Computed values

[DFT-PBEsol] Zr3Cr2N5 in C2/m, No. 12: density of states N(E) averaged over approximately E_F ± 0.2 eV = 0.304 states/eV per atom, spin polarization near the Fermi level = -39.45 %, isotropic shear modulus μ (Hill approximation) = 145.1 GPa, VRH Young's modulus = 366.0 GPa, largest on-site spin moment = 1.892 μB, VRH Poisson's ratio = 0.261
[hybrid DFT (HSE06)] Ca2In2Bi3, (001) film, about 10 Å thick ({0001} on the underlying hexagonal axes), with Cd for the outermost In: density of states N(E) averaged over approximately E_F ± 0.2 eV = 0.468 states/eV per atom
[r2SCAN+rVV10] Sc2Mn2Ga2C in C2/m, No. 12: density of states N(E) averaged over approximately E_F ± 0.2 eV = 0.475 states/eV per atom
[vdW-DF2] MnPd2Ga in I4/mmm, No. 139: density of states N(E) averaged over approximately E_F ± 0.2 eV = 0.435 states/eV per atom, Fermi velocity averaged over the Fermi surface = 4.303 10⁵ m/s, spin polarization near the Fermi level = -24.76 %, largest on-site spin moment = 3.614 μB